{"formula": "Ru₂Si", "sg": "Pnma, no. 62", "xc": "PBEsol + non-self-consistent spin-orbit coupling on rescaled r2SCAN geometries", "remark": "not checked against measurements", "bulk ballistic conductance per area at 300 K (along [010]) [×10¹⁵ S/m²]": 0.728}